First-principles data

When the C_Si–Mg_Si pair in α-quartz SiO2 (space group P3221, #154) (minimum-energy configuration at every charge state) is calculated with hybrid DFT (HSE06) (remark: energies and stresses disagree on it; not checked against measurements), the pressure coefficient of the transition level's height above the valence band (-1/-2) is -147 meV/GPa and the pressure coefficient of the transition level's depth below the conduction band (-1/-2) is 252 meV/GPa.